amorphous In-Ga-Zn-O (In:Ga:Zn = 1:4:1), O atom (bonded to 1 In, 2 Ga and 1 Zn at 1.97 to 2.31 Å), non-defective cell, melt-quench realization 4
functional: r²SCAN
remark: such values missed their lab check; a learned potential made the glass
C_Q(¹⁷O): 3.32 MHz
quadrupole asymmetry parameter η: 0.21

amorphous Ga2O3, O atom (bonded to 2 Ga; to 3 Ga without the defect; 3.11 Å from the defect) at an O vacancy (charge +2; the missing O was bonded to 2 Ga; nearest metals Ga at 2.5 Å, Ga at 2.9 Å, Ga at 3.2 Å, Ga at 3.4 Å and Ga at 3.6 Å)
functional: r²SCAN
remark: such values missed their lab check; a learned potential made the glass; includes a lasting rearrangement of the glass
C_Q(¹⁷O): -5.09 MHz
quadrupole asymmetry parameter η: 0.69

amorphous In-Ga oxide (In:Ga = 1:2), O atom (bonded to 1 In and 2 Ga; 2.90 Å from the defect) (the higher in coupling of 2 such) at an O vacancy holding two H (charge 0; as two H on metals; the missing O was bonded to 2 In and 1 Ga; nearest metals Ga at 1.9 Å, Ga at 2.7 Å, In at 2.9 Å, Ga at 3.2 Å and In at 3.3 Å)
functional: r²SCAN
remark: such values missed their lab check; a learned potential made the glass
C_Q(¹⁷O): 5.03 MHz
quadrupole asymmetry parameter η: 0.70

amorphous ternary oxide containing gallium and zinc in a mole ratio of 1 to 5, O atom (bonded to 2 Ga and 1 Zn; 4.00 Å from the defect) at interstitial H (charge -1; as H on metal; nearest metals Zn at 1.6 Å, Ga at 1.7 Å, Ga at 3.1 Å, Zn at 3.2 Å and Zn at 3.4 Å)
functional: LAK on r2SCAN geometries
remark: such values missed their lab check; a learned potential made the glass; usually not the lowest form at this charge
C_Q(¹⁷O): 5.09 MHz

amorphous In-Ga-Zn-O (In:Ga:Zn = 4:1:1), O atom (bonded to 2 In and 1 Ga; 3.72 Å from the defect) at an O vacancy (charge 0; the missing O was bonded to 4 In; nearest metals In at 1.8 Å, In at 2.0 Å, In at 2.4 Å, In at 2.7 Å and In at 3.6 Å)
functional: r²SCAN
remark: such values missed their lab check; a learned potential made the glass; it may ionize in a larger cell
C_Q(¹⁷O): 5.58 MHz
quadrupole asymmetry parameter η: 0.25

amorphous In-Ga-Zn oxide (In:Ga:Zn = 2:1:3), O atom (bonded to 1 In and 3 Zn; 3.69 Å from the defect) at interstitial H (charge -1; as a hydroxyl; nearest metals Zn at 2.5 Å, Zn at 2.6 Å, In at 2.8 Å, Ga at 3.0 Å and In at 3.2 Å)
functional: r²SCAN
remark: such values missed their lab check; a learned potential made the glass; it may ionize in a larger cell; metals trap two of the electrons, and in HSE06 such forms are almost never as stable as charge +1; includes a lasting rearrangement of the glass
C_Q(¹⁷O): -2.02 MHz
quadrupole asymmetry parameter η: 0.46

amorphous Ga-Zn oxide (Ga:Zn = 2:1), O atom (bonded to 3 Ga and 1 Zn at 1.88 to 2.20 Å), defect-free, quenched sample 5
functional: r²SCAN
remark: such values missed their lab check; a learned potential made the glass
C_Q(¹⁷O): 3.46 MHz
quadrupole asymmetry parameter η: 0.57

amorphous ternary oxide containing indium and gallium in a mole ratio of 1 to 1, O atom (bonded to 2 In and 1 Ga; 3.83 Å from the defect) at an O vacancy holding one H (charge +1; as H on metal; the missing O was bonded to 1 In and 2 Ga; nearest metals Ga at 1.9 Å, In at 2.3 Å, Ga at 2.8 Å, In at 3.5 Å and In at 3.6 Å)
functional: r²SCAN
remark: such values missed their lab check; a learned potential made the glass
C_Q(¹⁷O): 4.87 MHz
quadrupole asymmetry parameter η: 0.39